According to r²SCAN, O interstitial in low-density amorphous InGaZnO₄ (4.75 g/cm³) (charge -2, as an oxide ion, with O bonded to Ga at 1.91 Å, In at 2.17 Å, In at 2.21 Å, Zn at 2.34 Å) (remark: a learned potential made the glass) has a harmonic frequency of the defect's highest localized mode with the host clamped of 581 cm-1 and a Bader effective charge of that O of -1.34 e.